Simulation summary

DD-RSH-CAM predicts that a Mo(Ge) center in cristobalite-like GeSe2 in I-42d, #122 has an emission FWHM at 300 K for hole capture in charge state -1 of 0.39 eV. RPBE//rev-vdW-DF2 predicts that *CH3CH2CH2 → *CH3CH2CH + *H on C54-TiSi2(111) (Si-terminated) (remark: not checked against measurements) has a reaction energy for separately adsorbed reactants and products of 0.53 eV. r²SCAN gives a Zn atom (neighbours O at 1.94, 1.98 and 2.12 Å; H at 1.66 Å; nearest metal Zn at 2.89 Å; 1.66 Å from the defect) at an O vacancy holding one H (charge +1; as H on metal; the missing O was bonded to 1 Ga and 2 Zn; nearest metals Zn at 1.7 Å, Zn at 1.8 Å, Ga at 2.6 Å, Zn at 3.1 Å and Ga at 3.2 Å) in a-InGaZnO (In:Ga:Zn = 1:1:2) (remark: such values missed their lab check; a learned potential made the glass) a ⁶⁷Zn quadrupolar coupling constant C_Q of 19.5 MHz and an electric-field-gradient (EFG) asymmetry η of 0.66. B2GP-PLYP-D3(BJ)//ωB97X-D3(BJ) gives the gas-phase dissociation AsMe2(iPr) → AsMe2 + iPr (remark: not checked against measurements) a BDE(0 K) of 2.50 eV. rev-vdW-DF2 on r²SCAN+rVV10 geometries gives the reaction B-C + H2 → B-H + H-C of one molecule with one B-C bond in amorphous SiBCN with 8% H (modelled as Si28B24N54C8H10) (at one 1.72 Å bond picked for a low transition state, with the attacked B bonded to 1 N and 2 C, and the leaving C to 4 B at angles of 87°, 109° and 119° to the bond) (remark: not checked against measurements; the glass is a bond-switching model; this glass's gap and easiest reactions may be those of defects) an initial-state energy (molecule next to the bond) referenced to the free gas and the bare glass of -0.18 eV. HSE gives a Mg(Si) center in diamond cubic Si (charge -1, spin 1/2, about C3v symmetry, nucleus: Si with 4 Si at 2.34 to 2.36 Å, 6.17 Å from the atom with the most spin, mean of 3 alike) (remark: the isotropic part lacks core polarization) a ²⁹Si isotropic hf coupling (A_xx + A_yy + A_zz)/3 of -5.40 MHz and a ²⁹Si anisotropic hyperfine parameter b (with A∥ = a + 2b) of -2.41 MHz. HSE06 on r²SCAN+rVV10 geometries gives a Pbcn-phase HfO2 supercell with 12.5 Y and 6.25 Ge substituents per 100 cation sites and 3.12 charge-compensating vacancies per 100 O sites (zero stress, one Hf26Y4Ge2O62 special quasirandom structure (SQS)) (remark: not checked against measurements) a calculated VBM–CBM gap (counting any defect levels) of 5.2 eV. rev-vdW-DF2//r²SCAN+rVV10 gives the reaction O-H* + Ru(EtCp)2 → O-Ru(EtCp)* + EtCpH (Ru(EtCp)2 = bis(ethylcyclopentadienyl)ruthenium) at a full inhibitor layer of bis(dimethylamino)dimethylsilane (bound by SiMe2(NMe2)2 + H* → SiC4H12N* + C2H7N; 2.1 per nm²) on OH-terminated amorphous SiO2 (4.1 OH nm⁻²) (lateral cell area: 1.45 nm²) (remark: not checked against measurements; one patch of a glass that a learned potential made; the slab has a lower form) a ΔE‡ relative to the separated reactants of 2.41 eV, a reaction barrier from the adsorbed state of 3.16 eV, an energy of the adsorbed products relative to the separated reactants of 1.78 eV and a reaction energy to the fully separated products, referenced to the separated reactants of 2.28 eV.